Relaxed structures from a DFT study of a neutral S atom on Si's site in clean Si(001)-2×1, strained by +3.0% in its plane

They can include metastable forms and reference structures, such as a clean host or a free molecule. Learned potentials proposed many of the starting structures, and made any amorphous part.

A slab (H32SSi223), relaxed in r2SCAN+rVV10 with the first 64 atoms held:
256
Lattice="15.836 0 0 0 15.836 0 0 0 30" pbc="T T F"
H 1.154 1.98 6
H 2.805 1.98 6
H 5.113 1.98 6
H 6.764 1.98 6
H 9.072 1.98 6
H 10.723 1.98 6
H 13.031 1.98 6
H 14.682 1.98 6
H 1.154 5.939 6
H 2.805 5.939 6
H 5.113 5.939 6
H 6.764 5.939 6
H 9.072 5.939 6
H 10.723 5.939 6
H 13.031 5.939 6
H 14.682 5.939 6
H 1.154 9.898 6
H 2.805 9.898 6
H 5.113 9.898 6
H 6.764 9.898 6
H 9.072 9.898 6
H 10.723 9.898 6
H 13.031 9.898 6
H 14.682 9.898 6
H 1.154 13.857 6
H 2.805 13.857 6
H 5.113 13.857 6
H 6.764 13.857 6
H 9.072 13.857 6
H 10.723 13.857 6
H 13.031 13.857 6
H 14.682 13.857 6
Si 0 1.98 6.942
Si 3.959 1.98 6.942
Si 7.918 1.98 6.942
Si 11.877 1.98 6.942
Si 0 5.939 6.942
Si 3.959 5.939 6.942
Si 7.918 5.939 6.942
Si 11.877 5.939 6.942
Si 0 9.898 6.942
Si 3.959 9.898 6.942
Si 7.918 9.898 6.942
Si 11.877 9.898 6.942
Si 0 13.857 6.942
Si 3.959 13.857 6.942
Si 7.918 13.857 6.942
Si 11.877 13.857 6.942
Si 0 0 8.273
Si 3.959 0 8.273
Si 7.918 0 8.273
Si 11.877 0 8.273
Si 0 3.959 8.273
Si 3.959 3.959 8.273
Si 7.918 3.959 8.273
Si 11.877 3.959 8.273
Si 0 7.918 8.273
Si 3.959 7.918 8.273
Si 7.918 7.918 8.273
Si 11.877 7.918 8.273
Si 0 11.877 8.273
Si 3.959 11.877 8.273
Si 7.918 11.877 8.273
Si 11.877 11.877 8.273
Si 1.979 0 9.6
Si 5.939 0 9.605
Si 9.898 0 9.597
Si 13.856 0 9.605
Si 1.979 3.96 9.597
Si 5.939 3.96 9.604
Si 9.897 3.96 9.596
Si 13.856 3.96 9.604
Si 1.979 7.918 9.597
Si 5.939 7.918 9.604
Si 9.898 7.918 9.596
Si 13.856 7.918 9.604
Si 1.978 11.876 9.598
Si 5.939 11.877 9.604
Si 9.898 11.877 9.597
Si 13.856 11.877 9.604
Si 1.978 1.982 10.923
Si 5.94 1.981 10.934
Si 9.899 1.981 10.921
Si 13.855 1.981 10.934
Si 1.978 5.939 10.923
Si 5.94 5.939 10.935
Si 9.898 5.939 10.921
Si 13.856 5.939 10.935
Si 1.978 9.896 10.923
Si 5.94 9.897 10.935
Si 9.898 9.897 10.921
Si 13.856 9.896 10.935
Si 1.977 13.854 10.925
Si 5.94 13.856 10.935
Si 9.899 13.856 10.922
Si 13.856 13.856 10.935
Si 0.005 1.983 12.256
Si 3.952 1.983 12.254
Si 7.928 1.981 12.255
Si 11.869 1.982 12.256
Si 0.005 5.939 12.258
Si 3.952 5.939 12.255
Si 7.928 5.939 12.256
Si 11.868 5.939 12.257
Si 0.005 9.894 12.257
Si 3.951 9.896 12.254
Si 7.928 9.896 12.256
Si 11.869 9.896 12.257
Si 0.004 13.854 12.262
Si 3.952 13.854 12.256
Si 7.928 13.855 12.257
Si 11.87 13.855 12.257
Si 0.005 0.004 13.583
Si 3.944 0.002 13.577
Si 7.929 0.001 13.582
Si 11.864 0.002 13.581
Si 0.009 3.962 13.588
Si 3.954 3.962 13.586
Si 7.937 3.96 13.584
Si 11.869 3.961 13.587
Si 0.003 7.917 13.59
Si 3.946 7.918 13.583
Si 7.93 7.918 13.586
Si 11.861 7.918 13.586
Si 0.006 11.87 13.589
Si 3.952 11.873 13.584
Si 7.936 11.874 13.584
Si 11.869 11.874 13.586
Si 1.976 0.003 14.93
Si 5.934 0.002 14.877
Si 9.898 0 14.936
Si 13.851 0.004 14.886
Si 1.982 3.96 14.935
Si 5.949 3.963 14.887
Si 9.904 3.96 14.944
Si 13.855 3.964 14.897
Si 1.976 7.918 14.934
Si 5.937 7.919 14.885
Si 9.896 7.919 14.944
Si 13.845 7.916 14.896
Si 1.981 11.875 14.933
Si 5.947 11.873 14.884
Si 9.904 11.874 14.942
Si 13.853 11.866 14.899
Si 5.942 1.98 16.196
Si 13.854 1.983 16.21
Si 5.951 5.944 16.205
Si 13.843 5.943 16.222
Si 5.948 9.894 16.206
Si 13.838 9.884 16.228
Si 5.936 13.858 16.189
Si 13.857 13.857 16.196
Si 1.982 1.981 16.272
Si 9.905 1.978 16.278
Si 1.978 5.939 16.272
Si 9.903 5.94 16.287
Si 1.975 9.896 16.273
Si 9.902 9.896 16.287
Si 1.975 13.859 16.264
Si 9.902 13.857 16.274
Si 3.994 13.862 17.547
Si 7.874 13.861 17.55
Si 4.005 1.978 17.56
Si 7.881 1.967 17.558
Si 11.917 1.976 17.583
Si 15.801 1.976 17.564
Si 4.004 5.939 17.555
Si 7.89 5.949 17.58
Si 11.905 5.942 17.604
Si 15.796 5.941 17.567
Si 4 9.908 17.556
Si 7.888 9.897 17.578
Si 11.897 9.882 17.613
Si 15.793 9.894 17.569
Si 11.924 13.858 17.562
Si 15.796 13.857 17.558
Si 3.993 3.964 18.888
Si 7.858 3.952 18.876
Si 11.915 3.957 18.917
Si 15.767 3.958 18.884
Si 4.026 7.921 18.87
Si 7.909 7.924 18.923
Si 15.798 7.916 18.899
Si 3.979 11.891 18.879
Si 7.835 11.89 18.882
Si 11.914 11.888 18.899
Si 15.753 11.878 18.884
Si 4.039 15.833 18.881
Si 7.886 15.827 18.889
Si 11.952 15.826 18.901
Si 15.805 15.832 18.891
Si 11.909 7.901 18.976
Si 9.86 3.875 20.112
Si 1.957 3.96 20.094
Si 2.015 7.926 20.087
Si 1.941 11.884 20.087
Si 9.865 11.953 20.075
Si 2.015 15.834 20.087
Si 9.919 15.803 20.098
Si 5.935 3.921 20.318
Si 13.85 3.946 20.34
Si 9.878 7.935 20.262
Si 5.966 7.965 20.305
Si 5.895 11.908 20.317
Si 13.835 11.879 20.343
Si 5.965 15.828 20.328
Si 13.891 15.825 20.344
Si 13.885 7.914 20.358
Si 9.903 1.911 21.389
Si 1.991 1.976 21.38
Si 9.992 5.817 21.391
Si 2.012 5.947 21.372
Si 1.983 9.905 21.377
Si 9.905 10.034 21.388
Si 1.98 13.86 21.385
Si 9.888 13.872 21.415
Si 5.891 5.953 21.595
Si 5.957 1.955 21.716
Si 13.866 1.972 21.713
Si 13.889 5.92 21.708
Si 5.923 9.938 21.68
Si 13.856 9.902 21.721
Si 13.853 13.847 21.724
Si 5.949 13.867 21.723
S 8.084 5.928 22.739
Si 3.844 1.872 22.897
Si 11.756 1.869 22.882
Si 8.062 2.039 22.889
Si 0.142 2.072 22.902
Si 0.165 5.843 22.906
Si 3.862 6.047 22.932
Si 3.834 9.811 22.896
Si 11.751 9.813 22.924
Si 0.136 9.991 22.909
Si 7.997 10.099 22.883
Si 0.13 13.756 22.91
Si 8.043 13.762 22.939
Si 11.748 13.929 22.915
Si 3.835 13.957 22.901
Si 11.805 5.991 22.951
Si 9.08 8.078 23.026
Si 10.883 3.939 23.527
Si 8.955 15.824 23.55
Si 2.982 3.954 23.609
Si 1.037 7.921 23.619
Si 2.958 11.883 23.617
Si 10.842 11.866 23.58
Si 1.016 15.83 23.618
Si 0.764 3.956 24.244
Si 11.076 7.898 24.241
Si 3.238 -0.001 24.254
Si 8.635 3.945 24.281
Si 3.266 7.938 24.278
Si 0.737 11.874 24.256
Si 11.172 15.828 24.285
Si 8.621 11.892 24.36

A slab (H32SSi223), relaxed in r2SCAN+rVV10 with the first 64 atoms held:
256
Lattice="15.836 0 0 0 15.836 0 0 0 30" pbc="T T F"
H 1.154 1.98 6
H 2.805 1.98 6
H 5.113 1.98 6
H 6.764 1.98 6
H 9.072 1.98 6
H 10.723 1.98 6
H 13.031 1.98 6
H 14.682 1.98 6
H 1.154 5.939 6
H 2.805 5.939 6
H 5.113 5.939 6
H 6.764 5.939 6
H 9.072 5.939 6
H 10.723 5.939 6
H 13.031 5.939 6
H 14.682 5.939 6
H 1.154 9.898 6
H 2.805 9.898 6
H 5.113 9.898 6
H 6.764 9.898 6
H 9.072 9.898 6
H 10.723 9.898 6
H 13.031 9.898 6
H 14.682 9.898 6
H 1.154 13.857 6
H 2.805 13.857 6
H 5.113 13.857 6
H 6.764 13.857 6
H 9.072 13.857 6
H 10.723 13.857 6
H 13.031 13.857 6
H 14.682 13.857 6
Si 0 1.98 6.942
Si 3.959 1.98 6.942
Si 7.918 1.98 6.942
Si 11.877 1.98 6.942
Si 0 5.939 6.942
Si 3.959 5.939 6.942
Si 7.918 5.939 6.942
Si 11.877 5.939 6.942
Si 0 9.898 6.942
Si 3.959 9.898 6.942
Si 7.918 9.898 6.942
Si 11.877 9.898 6.942
Si 0 13.857 6.942
Si 3.959 13.857 6.942
Si 7.918 13.857 6.942
Si 11.877 13.857 6.942
Si 0 0 8.273
Si 3.959 0 8.273
Si 7.918 0 8.273
Si 11.877 0 8.273
Si 0 3.959 8.273
Si 3.959 3.959 8.273
Si 7.918 3.959 8.273
Si 11.877 3.959 8.273
Si 0 7.918 8.273
Si 3.959 7.918 8.273
Si 7.918 7.918 8.273
Si 11.877 7.918 8.273
Si 0 11.877 8.273
Si 3.959 11.877 8.273
Si 7.918 11.877 8.273
Si 11.877 11.877 8.273
Si 1.979 0.003 9.597
Si 5.939 0.002 9.603
Si 9.898 0.002 9.596
Si 13.856 0.002 9.603
Si 1.979 3.958 9.597
Si 5.939 3.958 9.603
Si 9.898 3.958 9.596
Si 13.856 3.959 9.604
Si 1.979 7.915 9.597
Si 5.939 7.916 9.604
Si 9.898 7.916 9.596
Si 13.856 7.916 9.604
Si 1.978 11.877 9.601
Si 5.939 11.877 9.605
Si 9.898 11.878 9.598
Si 13.856 11.878 9.605
Si 1.978 1.981 10.926
Si 5.939 1.981 10.936
Si 9.898 1.98 10.923
Si 13.856 1.981 10.936
Si 1.978 5.935 10.923
Si 5.939 5.936 10.934
Si 9.899 5.936 10.922
Si 13.856 5.936 10.935
Si 1.978 9.892 10.923
Si 5.939 9.895 10.933
Si 9.899 9.895 10.921
Si 13.856 9.895 10.933
Si 1.978 13.863 10.924
Si 5.939 13.86 10.934
Si 9.899 13.86 10.921
Si 13.857 13.861 10.934
Si 0.004 1.982 12.261
Si 3.952 1.983 12.258
Si 7.927 1.98 12.257
Si 11.87 1.982 12.258
Si 0.006 5.933 12.259
Si 3.952 5.934 12.255
Si 7.927 5.935 12.255
Si 11.869 5.935 12.257
Si 0.004 9.889 12.257
Si 3.952 9.894 12.254
Si 7.928 9.893 12.254
Si 11.87 9.894 12.255
Si 0.005 13.866 12.259
Si 3.952 13.864 12.255
Si 7.927 13.862 12.254
Si 11.871 13.862 12.256
Si 0.002 0.01 13.598
Si 3.947 0.007 13.588
Si 7.927 0.005 13.589
Si 11.866 0.005 13.589
Si 0.01 3.957 13.593
Si 3.952 3.959 13.591
Si 7.933 3.958 13.587
Si 11.87 3.958 13.591
Si 0.004 7.907 13.591
Si 3.946 7.911 13.581
Si 7.928 7.913 13.584
Si 11.866 7.913 13.585
Si 0.013 11.878 13.57
Si 3.947 11.88 13.571
Si 7.932 11.878 13.572
Si 11.872 11.878 13.576
Si 1.978 0.008 14.942
Si 5.937 0.009 14.895
Si 9.897 0.004 14.941
Si 13.845 0.011 14.909
Si 1.983 3.96 14.941
Si 5.947 3.959 14.895
Si 9.901 3.957 14.943
Si 13.856 3.957 14.904
Si 1.978 7.916 14.935
Si 5.937 7.909 14.884
Si 9.898 7.91 14.938
Si 13.847 7.901 14.9
Si 1.979 11.881 14.92
Si 5.939 11.881 14.866
Si 9.902 11.878 14.922
Si 13.865 11.875 14.873
Si 5.942 1.989 16.225
Si 13.85 1.993 16.243
Si 5.944 5.934 16.216
Si 13.849 5.923 16.238
Si 5.923 9.901 16.175
Si 13.874 9.896 16.188
Si 13.867 13.847 16.197
Si 5.926 13.853 16.19
Si 1.982 1.987 16.286
Si 9.901 1.982 16.289
Si 1.978 5.939 16.277
Si 9.903 5.932 16.289
Si 1.976 9.905 16.256
Si 9.902 9.9 16.257
Si 1.973 13.855 16.263
Si 9.899 13.853 16.267
Si 3.989 9.921 17.544
Si 7.867 9.905 17.519
Si 11.93 9.897 17.533
Si 7.871 13.848 17.542
Si 4 1.989 17.586
Si 7.893 1.983 17.589
Si 11.895 1.993 17.616
Si 15.807 1.984 17.588
Si 3.997 5.944 17.569
Si 7.892 5.931 17.584
Si 11.898 5.91 17.615
Si 15.805 5.942 17.582
Si 15.809 9.898 17.559
Si 11.922 13.835 17.551
Si 3.985 13.851 17.551
Si 15.802 13.852 17.566
Si 3.976 3.979 18.912
Si 7.849 3.954 18.942
Si 15.801 3.967 18.913
Si 3.988 7.944 18.86
Si 7.874 7.946 18.863
Si 11.98 7.933 18.875
Si 15.818 7.929 18.893
Si 3.971 11.886 18.887
Si 7.818 11.866 18.862
Si 11.93 11.854 18.884
Si 15.793 11.871 18.89
Si 3.995 15.822 18.878
Si 7.85 15.82 18.881
Si 11.991 15.813 18.88
Si 15.82 15.828 18.891
Si 11.892 3.946 19.014
Si 9.931 8.05 20.035
Si 9.857 11.792 20.038
Si 9.929 15.602 19.986
Si 2.002 7.939 20.126
Si 1.963 11.879 20.137
Si 1.996 15.822 20.132
Si 1.976 3.972 20.168
Si 9.817 4.104 20.243
Si 5.919 3.965 20.348
Si 13.901 7.933 20.33
Si 5.934 7.997 20.265
Si 5.897 11.892 20.317
Si 13.857 11.857 20.323
Si 5.926 15.793 20.306
Si 13.905 15.815 20.337
Si 13.875 3.975 20.36
Si 10.013 6.147 21.312
Si 9.887 13.697 21.335
Si 1.988 1.965 21.394
Si 2 5.972 21.402
Si 1.981 9.906 21.406
Si 9.908 9.918 21.424
Si 1.986 13.852 21.41
Si 5.852 1.939 21.648
Si 5.809 6.029 21.577
Si 13.948 1.965 21.685
Si 13.9 5.971 21.703
Si 5.875 9.931 21.692
Si 13.895 9.896 21.715
Si 5.912 13.848 21.717
Si 13.924 13.832 21.687
Si 9.979 0.994 21.915
Si 9.711 3.323 22.486
S 8.117 6.246 22.652
Si 11.785 13.829 22.792
Si 3.809 1.873 22.918
Si 7.888 1.925 22.928
Si 0.172 2.067 22.928
Si 0.155 5.877 22.916
Si 11.791 5.952 22.868
Si 3.812 9.815 22.928
Si 11.789 9.798 22.919
Si 0.147 9.989 22.928
Si 7.964 10.096 22.892
Si 8.055 13.726 22.852
Si 0.152 13.754 22.932
Si 3.824 13.942 22.925
Si 3.843 6.077 22.958
Si 11.984 2.134 23.081
Si 9.025 8.118 23.437
Si 2.967 3.977 23.491
Si 1.034 7.931 23.574
Si 10.867 11.833 23.647
Si 2.944 11.88 23.565
Si 1.016 15.826 23.564
Si 8.769 15.807 23.797
Si 11.119 0.038 23.853
Si 11.155 4.033 24.2
Si 11.194 7.867 24.24
Si 0.765 3.979 24.268
Si 3.251 7.951 24.345
Si 0.73 11.87 24.311
Si 8.619 11.903 24.295
Si 3.233 15.827 24.3

A slab (H32SSi223), relaxed in r2SCAN+rVV10 with the first 64 atoms held:
256
Lattice="15.836 0 0 0 15.836 0 0 0 30" pbc="T T F"
H 1.154 1.98 6
H 2.805 1.98 6
H 5.113 1.98 6
H 6.764 1.98 6
H 9.072 1.98 6
H 10.723 1.98 6
H 13.031 1.98 6
H 14.682 1.98 6
H 1.154 5.939 6
H 2.805 5.939 6
H 5.113 5.939 6
H 6.764 5.939 6
H 9.072 5.939 6
H 10.723 5.939 6
H 13.031 5.939 6
H 14.682 5.939 6
H 1.154 9.898 6
H 2.805 9.898 6
H 5.113 9.898 6
H 6.764 9.898 6
H 9.072 9.898 6
H 10.723 9.898 6
H 13.031 9.898 6
H 14.682 9.898 6
H 1.154 13.857 6
H 2.805 13.857 6
H 5.113 13.857 6
H 6.764 13.857 6
H 9.072 13.857 6
H 10.723 13.857 6
H 13.031 13.857 6
H 14.682 13.857 6
Si 0 1.98 6.942
Si 3.959 1.98 6.942
Si 7.918 1.98 6.942
Si 11.877 1.98 6.942
Si 0 5.939 6.942
Si 3.959 5.939 6.942
Si 7.918 5.939 6.942
Si 11.877 5.939 6.942
Si 0 9.898 6.942
Si 3.959 9.898 6.942
Si 7.918 9.898 6.942
Si 11.877 9.898 6.942
Si 0 13.857 6.942
Si 3.959 13.857 6.942
Si 7.918 13.857 6.942
Si 11.877 13.857 6.942
Si 0 0 8.273
Si 3.959 0 8.273
Si 7.918 0 8.273
Si 11.877 0 8.273
Si 0 3.959 8.273
Si 3.959 3.959 8.273
Si 7.918 3.959 8.273
Si 11.877 3.959 8.273
Si 0 7.918 8.273
Si 3.959 7.918 8.273
Si 7.918 7.918 8.273
Si 11.877 7.918 8.273
Si 0 11.877 8.273
Si 3.959 11.877 8.273
Si 7.918 11.877 8.273
Si 11.877 11.877 8.273
Si 1.979 0.003 9.597
Si 5.939 0.002 9.604
Si 9.898 0.002 9.596
Si 13.856 0.002 9.603
Si 1.979 3.958 9.597
Si 5.939 3.959 9.604
Si 9.898 3.959 9.596
Si 13.856 3.959 9.604
Si 1.979 7.915 9.597
Si 5.939 7.917 9.604
Si 9.898 7.916 9.596
Si 13.856 7.916 9.604
Si 1.978 11.877 9.601
Si 5.939 11.877 9.605
Si 9.898 11.877 9.598
Si 13.856 11.878 9.605
Si 1.978 1.981 10.925
Si 5.939 1.981 10.936
Si 9.899 1.981 10.922
Si 13.856 1.981 10.935
Si 1.978 5.935 10.923
Si 5.94 5.937 10.935
Si 9.899 5.937 10.921
Si 13.856 5.937 10.935
Si 1.978 9.892 10.923
Si 5.94 9.895 10.934
Si 9.899 9.895 10.92
Si 13.855 9.895 10.933
Si 1.978 13.863 10.924
Si 5.94 13.86 10.934
Si 9.899 13.86 10.921
Si 13.856 13.861 10.934
Si 0.004 1.982 12.26
Si 3.952 1.983 12.257
Si 7.928 1.981 12.257
Si 11.869 1.982 12.258
Si 0.006 5.933 12.258
Si 3.952 5.935 12.255
Si 7.928 5.936 12.256
Si 11.869 5.935 12.257
Si 0.004 9.889 12.257
Si 3.952 9.894 12.254
Si 7.929 9.893 12.255
Si 11.869 9.894 12.256
Si 0.004 13.866 12.259
Si 3.952 13.864 12.254
Si 7.928 13.862 12.255
Si 11.87 13.861 12.256
Si 0.002 0.01 13.596
Si 3.948 0.007 13.587
Si 7.929 0.004 13.589
Si 11.865 0.005 13.588
Si 0.008 3.957 13.593
Si 3.952 3.96 13.589
Si 7.935 3.958 13.588
Si 11.87 3.958 13.591
Si 0.003 7.907 13.59
Si 3.947 7.911 13.582
Si 7.93 7.913 13.586
Si 11.865 7.913 13.586
Si 0.012 11.877 13.57
Si 3.947 11.88 13.571
Si 7.934 11.878 13.574
Si 11.871 11.878 13.576
Si 1.977 0.008 14.94
Si 5.939 0.009 14.893
Si 9.898 0.003 14.944
Si 13.844 0.011 14.907
Si 1.981 3.96 14.939
Si 5.947 3.96 14.892
Si 9.903 3.958 14.946
Si 13.855 3.957 14.904
Si 1.978 7.916 14.934
Si 5.938 7.91 14.885
Si 9.899 7.911 14.941
Si 13.846 7.901 14.899
Si 1.978 11.88 14.919
Si 5.94 11.88 14.865
Si 9.904 11.878 14.926
Si 13.864 11.874 14.874
Si 5.946 1.989 16.22
Si 13.845 1.991 16.242
Si 5.947 5.933 16.215
Si 13.844 5.924 16.237
Si 5.928 9.903 16.177
Si 13.869 9.895 16.189
Si 13.863 13.849 16.196
Si 5.931 13.853 16.188
Si 1.981 1.987 16.284
Si 9.903 1.982 16.292
Si 1.976 5.939 16.276
Si 9.904 5.932 16.293
Si 1.976 9.905 16.257
Si 9.905 9.9 16.262
Si 1.972 13.855 16.261
Si 9.901 13.853 16.271
Si 3.991 9.92 17.541
Si 7.87 9.908 17.525
Si 11.931 9.895 17.543
Si 7.872 13.847 17.546
Si 3.987 13.852 17.544
Si 4.003 1.989 17.579
Si 7.893 1.983 17.589
Si 11.896 1.989 17.623
Si 15.803 1.982 17.583
Si 3.999 5.945 17.564
Si 7.893 5.93 17.587
Si 11.898 5.912 17.623
Si 15.8 5.944 17.579
Si 15.805 9.899 17.557
Si 11.925 13.834 17.557
Si 15.798 13.853 17.563
Si 3.985 3.979 18.908
Si 7.855 3.951 18.944
Si 15.786 3.966 18.904
Si 3.999 7.943 18.857
Si 7.877 7.945 18.865
Si 11.969 7.932 18.891
Si 15.809 7.93 18.896
Si 3.977 11.888 18.884
Si 7.828 11.868 18.871
Si 11.927 11.854 18.892
Si 15.776 11.873 18.886
Si 4.006 15.824 18.87
Si 7.851 15.821 18.881
Si 11.98 15.809 18.89
Si 15.811 15.828 18.895
Si 11.89 3.945 19.017
Si 9.919 15.587 19.998
Si 1.967 3.973 20.14
Si 2.006 7.94 20.109
Si 9.919 8.065 20.055
Si 9.862 11.793 20.055
Si 1.953 11.882 20.111
Si 2.003 15.826 20.114
Si 5.928 3.966 20.349
Si 9.82 4.106 20.251
Si 13.894 7.94 20.343
Si 5.939 8 20.265
Si 5.901 11.895 20.317
Si 13.853 11.857 20.333
Si 5.929 15.796 20.305
Si 13.897 15.81 20.348
Si 13.872 3.973 20.365
Si 10.005 6.152 21.315
Si 1.997 1.973 21.389
Si 2.009 5.969 21.398
Si 1.979 9.91 21.399
Si 9.921 9.924 21.443
Si 9.902 13.693 21.355
Si 1.989 13.854 21.404
Si 5.872 6.035 21.593
Si 5.869 1.937 21.65
Si 13.937 1.966 21.695
Si 13.889 5.97 21.709
Si 5.899 9.933 21.694
Si 13.863 9.902 21.738
Si 13.895 13.827 21.708
Si 5.938 13.852 21.722
Si 9.983 0.999 21.909
Si 9.717 3.323 22.496
S 8.084 6.222 22.663
Si 11.761 13.763 22.822
Si 3.821 1.872 22.917
Si 7.9 1.918 22.947
Si 0.176 2.068 22.922
Si 0.158 5.874 22.914
Si 11.778 5.95 22.878
Si 3.859 6.074 22.945
Si 3.822 9.817 22.913
Si 11.753 9.862 22.934
Si 0.138 9.994 22.923
Si 7.975 10.141 22.907
Si 8.072 13.687 22.876
Si 0.148 13.755 22.927
Si 3.838 13.947 22.917
Si 11.978 2.126 23.103
Si 8.999 8.138 23.415
Si 2.998 3.973 23.559
Si 1.032 7.934 23.603
Si 2.969 11.884 23.606
Si 1.025 15.825 23.596
Si 11.128 0.017 23.824
Si 8.783 15.788 23.781
Si 10.986 11.85 23.997
Si 11.152 4.034 24.217
Si 11.164 7.885 24.2
Si 0.776 3.977 24.255
Si 3.261 7.951 24.319
Si 0.745 11.873 24.287
Si 3.253 15.826 24.297
Si 8.602 11.904 24.381
